Simulation summary

We ran LDA on PBEsol geometries on zirconium atoms randomly occupying ruthenium lattice sites in Ru [P63/mmc, no. 194] (12.0 for every 100 atomic sites of the perfect crystal) and found that its density of states at the Fermi level is 0.86 states/(eV atom).
When CH3 on the Si-terminated tetragonal MoSi2(112) surface at an initial O coverage of 12.1 atoms/nm² (lateral cell area: 1.24 nm²) is calculated with rev-vdW-DF2 (remark: the surface itself rearranges; the layer rearranges into a higher form than its reference, and a lower one may exist; the layer has a lower arrangement that the search missed; may include a further rebuilding of the surface), the shortest bond from adsorbate C to surface Si is 1.84 Å and the C-H bond length within the adsorbate is 1.10 Å.
When C diffusion in Cu (bulk) is calculated with r²SCAN (remark: this method missed its lab check), the migration barrier of the interstitial C is 1.16 eV.
We ran r2SCAN+rVV10 on Sb_5 cluster on the clean GaAs(110) surface (prior to any reaction with the substrate) (remark: this method missed its lab check; the flat form isn't level) and found that its energy of the heaped or upright form less the flat-lying form is -0.12 eV.
We ran DD-r2SCAN on the magnesium-phosphorus pair (Mg_Si–P_Si) in α-quartz SiO2 (overall spin moment 0 μB when the defect charge is +1, 1 μB when it is 0, metastable arrangement when it is 0) (remark: it has rearranged away from the named sites; a lower electronic state was found; one vibration describes it poorly; such barriers missed their lab check, and real ones can be far lower) and found that its Marcus capture barrier (electron capture at charge +1) is 0.47 eV, its classical capture barrier from the configuration-coordinate curves (hole capture at charge 0) is 0.64 eV and its Marcus capture barrier (hole capture at charge 0) is 0.29 eV.
We ran HSE on F on O's site next to Fe on Ga's site in β-Ga2O3 [C2/m] (charge +1, spin 5/2, on the O site with 3 Ga at a mean 1.91 Å and the Ga site with 6 O at a mean 2.00 Å, about C1 symmetry, nucleus: O with 2 Ga at 1.84 to 1.96 Å and 1 Fe at 1.93 Å, 1.93 Å from the atom with the most spin) and found that its isotropic ¹⁷O hyperfine coupling a is -13.8 MHz, its axial ¹⁷O hyperfine coupling b (A∥ = a + 2b) is -2.54 MHz, its quadrupole coupling eQVzz/h of ¹⁷O is 4.47 MHz, its field-gradient asymmetry η is 0.67, its net spin on the atom (in its Voronoi cell) is 0.149 electrons and its net s spin on the atom (in its PAW sphere) is 0.009 electrons.
We ran PBEsol on HSE06 geometries on a chromium dopant on a titanium site (Cr_Ti) in antiferrodistortive SrTiO3 (q = -1, S = 3/2, approximately C1 symmetry) (remark: some of the distortion may be the host's own; its structure isn't quite that of the measured centre) and found that its net spin on all the Cr atoms is 2.49 electrons, its net spin on all the O atoms is 0.21 electrons, its net spin on all the Sr atoms is 0.02 electrons and its net spin on all the Ti atoms is 0.28 electrons.
When an O vacancy with added H near the interface of monoclinic HfO2(001) on amorphous SiO2 (1.5 Å into the monoclinic HfO2 from interface 1) is calculated with r²SCAN (remark: one site in one model; shallow levels aren't counted; the passivant doesn't stay bonded at the defect; the defect moves or rebonds away from this site; includes a wider rearrangement of the stack; its depth differs with its charge), the stable charge with the Fermi level at the VBM of monoclinic HfO2 is 3 e and the stable charge with the Fermi level at the CBM of monoclinic HfO2 is -1 e.
When the magnesium-magnesium pair (Mg_Al–Mg_Al) in theta-Al2O3 (charge +1, spin 3/2, on the Al site with 4 O at a mean 1.77 Å and the Al site with 6 O at a mean 1.93 Å, about C1 symmetry, nucleus: Mg with 4 O at 1.85 to 1.93 Å, part of the defect, 1.91 Å from the atom with the most spin) is calculated with r2SCAN on HSE06 geometries (remark: the isotropic part lacks core polarization), the isotropic ²⁵Mg hyperfine coupling a is 2.83 MHz and the axial ²⁵Mg hyperfine coupling b (A∥ = a + 2b) is -0.06 MHz.
When an O vacancy near the interface of orthorhombic HfO2(100) on amorphous Al2O3 (1.9 Å into the amorphous Al2O3 from interface 2, at a site bonded to 3 Al) is calculated with HISS (remark: one site in one model; not converged with the cell's size; a lower structure may be missing; the same calculation in HSE06 missed its lab check), the effective correlation energy U (charge +1) is -1.42 eV.
We ran harmonic transition-state theory on r2SCAN+rVV10//rev-vdW-DF2 on cleavage of hydrogen from surface-bound CH2CHCH, with CHCHCH and H both staying adsorbed, on Ni2Al3(10-11) terminated by aluminum (remark: the same calculation in rev-vdW-DF2 missed its lab check on barriers) and found that its log10 of the forward rate constant in s⁻¹ (200 °C) is 1.3, its log10 of the forward rate constant in s⁻¹ (300 °C) is 3.4, its log10 of the forward rate constant in s⁻¹ (400 °C) is 4.9 and its log10 of the backward rate constant in s⁻¹ (300 °C, per site at unit coverages) is -0.5.
We ran RPBE ΔSCF on r2SCAN+rVV10 geometries on an O atom (in O3Ru; bonded to Ru, and to Si of the surface; O-Ru 2.01 Å, O-surface Si 1.62 Å) of reacted RuO4 (split into O3Ru (on Co and Si) and O (on Co and Si)) on clean Si-Co-Si trilayer-terminated CoSi2(111) (surface coverage 0.91 nm⁻²) (remark: not checked against measurements; other products may be lower) and found that its core-level O 1s binding-energy shift (relative to O bonded to Ru in gaseous RuO4, after adding the adsorbate-free surface's work function) is -4.74 eV.
We ran GGA-PBEsol on Hf0.25Zr0.75O2:Mg (Pca2₁, 6.25% cation-site substitution, 3.12% of O sites vacant for charge balance) (stress-free boundary conditions, one quasirandom Zr23Hf7Mg2O62 simulation cell, whole-cell polarization switching that swaps polar and spacer layers) (remark: not checked against measurements) and found that its switching barrier is 45.0 meV per formula unit, its energy of the reversed state relative to the start, with the dopants left in place is 37.1 meV per formula unit and its spontaneous polarization (half the charge switched along c) is 45.4 μC/cm².
When a Zn atom (bonded to 4 O; 3.75 Å from the defect) at an O vacancy (charge +2; the missing O was bonded to 1 In and 2 Zn; nearest metals Zn at 2.0 Å, In at 2.2 Å, Zn at 2.4 Å, Ga at 2.7 Å and Ga at 2.7 Å) in amorphous InGaZnO4 is calculated with LAK on r2SCAN geometries (remark: such values missed their lab check; a learned potential made the glass; the sign means little, as η is near 1), the quadrupole coupling C_Q of ⁶⁷Zn is 16.4 MHz.
When the Pt(111)/Pca2_1-Hf0.5Zr0.5O2(111)/Pt(111) junction in short circuit (6 cation planes thick, ordered alloy, fcc Pt strained to fit the film, abrupt single-domain model, polarization counted from cubic fluorite, with 1/2 O removed and 1/2 N added for each outermost cation at its top interface, polarized away from the top interface) is calculated with r2SCAN+rVV10 (remark: not checked against measurements), the out-of-plane zero-field polarization of the structure in the film's middle (counted from cubic fluorite) is 33.9 μC/cm², the electric displacement field in the film's middle is 34.7 μC/cm², the out-of-plane strain in the film's middle (relative to the bulk at the same in-plane lattice) is 0.0 % and the mean out-of-plane polar cation-anion offset in the bulk is 0.17 Å.
When a recoiling In atom in InP [F-43m] (bonded to 4 P, 144-atom cell at 0 K, kicked along [0.27 -0.77 1], 48° from pointing at a bonded neighbour, on a line that passes 1.0 Å from the In atom 4.0 Å ahead, one trajectory after a recoil of 15.7 eV) is calculated with r2SCAN molecular dynamics, the kinetic energy of the struck atom (at 73.48 fs) is 3.20 eV, the kinetic energy of the struck atom (at 113.64 fs) is 1.18 eV, the kinetic energy of the struck atom (at 169.66 fs) is 0.49 eV, the kinetic energy of the struck atom (at 247.92 fs) is 0.12 eV, the kinetic energy of the struck atom (at 373.36 fs) is 0.23 eV and the kinetic energy of the struck atom (at 561.2 fs) is 0.35 eV.
When an O atom (neighbours Ga at 1.86 Å (which has 4 O), Ga at 1.91 Å (4 O), In at 2.16 Å (5 O)) in indium gallium oxide (amorphous, 1 In per 2 Ga) (sample 1, generated by quenching, no defect introduced, smeared by 1 eV, energy axis anchored to the peak position measured for ZnO) is calculated with LAK with a full core hole on r2SCAN geometries (remark: such values missed their lab check; a learned potential made the glass), the onset of the O K-edge absorption (where the cross-section reaches 0.25 Mb) is 532.43 eV, the centroid of the O K-edge absorption (over 528 to 548 eV) is 538.33 eV, the peak energy of the O K-edge absorption (1st of 3 peaks) is 534.0 eV, the peak energy of the O K-edge absorption (2nd of 3 peaks) is 536.6 eV and the peak energy of the O K-edge absorption (3rd of 3 peaks) is 539.0 eV.
When cation-codoped polar orthorhombic HfO2 containing Si (3.12% of cation sites) and Sn (3.12% of cation sites) (stress-free, single Hf30SiSnO64 special quasirandom structure, lowest-barrier path found without constraints for polarization reversal in 32 formula units) is calculated with r2SCAN+rVV10 (remark: not checked against measurements), the switching barrier is 35.4 meV per formula unit.
We ran rev-vdW-DF2 with HSE06 band edges on interstitial Zn in InAl3P4 [P-43m] (an ordered alloy, with the pure elements as reservoirs) (remark: a lower state may be missing; not checked against measurements) and found that its formation energy with Fermi level in mid gap is 1.98 eV and its most stable charge with Fermi level in mid gap is 2 e.
When the first transition state in the aqueous cleavage of the Hf-O bond of Hf(OH)3-OAl(OH)2(H2O) (a cluster model of doped or mixed HfO2) by H3PO4 (3 further explicit waters, etchant at 1 mol/L, a path on which the metal first binds the new group; at this point: Hf-O forms) is calculated with ωB97M-V/SMD//B3LYP-D4, the Hf-O Wiberg bond order (bond to the leaving group) is 0.46, the intrinsic atomic orbital charge on the central Hf is 1.79 e, the intrinsic atomic orbital charge on the leaving O is -0.87 e and the Hf-O Wiberg bond order (forming bond) is 0.08.
We ran r2SCAN+rVV10 on SiH2I2 adsorbed on GaN(0001), with NH2 on three in four of the top Ga atoms and NH3 on the rest (coverage 0.95 per nm², intact) (remark: the slab has an unscreened polarization field) and found that its deformation energy of the surface is 0.00 eV, its deformation energy of the adsorbate is 0.00 eV, its interaction energy of the deformed adsorbate and surface is -0.46 eV, its nonlocal dispersion term of the adsorption energy is -0.30 eV, its zero-point energy change on adsorption is 0.01 eV and its highest harmonic wavenumber of the adsorbate is 2260 cm-1.
When W migration by the vacancy mechanism in HfC [Fm-3m] (on Hf's site, paired with a vacancy of Hf) is calculated with r²SCAN, the Bader charge of W (at the transition state) is 1.65 e, the magnetic moment of W (at the transition state) is 0 μB, the relaxation volume (at the transition state) is 5.8 Å³ and the shortest W-C distance (at the transition state) is 1.94 Å.
When a Ga atom (neighbours O at 1.84, 1.92 and 2.02 Å; H at 1.58 Å; nearest metal Ga at 2.89 Å; 1.58 Å from the defect) at an O vacancy holding one H (charge -1; as H on metal; the missing O was bonded to 3 Ga; nearest metals Ga at 2.0 Å, Ga at 2.2 Å, Ga at 2.2 Å, Ga at 3.4 Å and In at 3.5 Å) in indium gallium oxide (amorphous, 1 In per 5 Ga) is calculated with r2SCAN ΔSCF (remark: not checked against measurements; a learned potential made the glass; it may ionize in a larger cell; metals trap two of the electrons, and in HSE06 such forms are almost never as stable as charge +1; without the cell's charged background, about 0.2 eV higher per unit of positive charge), the core-level Ga 2p binding-energy shift (relative to its element's mean in the defect-free film) is -0.02 eV.
We ran ωB97M-V/SMD//B3LYP-D4 on the second saddle point along the path for aqueous-phase Si–N cleavage by HF2⁻ in a Si(OH)3–NH2 cluster representing silicon nitride (no further explicit waters, etchant at 1 mol/L, associative path; at this point: H transfer) and found that its Si-N Wiberg bond order (bond to the leaving group) is 0.74, its intrinsic atomic orbital charge on the central Si is 1.85 e and its intrinsic atomic orbital charge on the leaving N is -1.05 e.